First-principles data

Ta5Nb3O12 (R-3) | hybrid DFT (HSE06) | net moment 0.0 μB per atom
Na4Li2GeSbS2 (P42/mcm) | vdW-DF3-opt2 | volume 21 Å³ per atom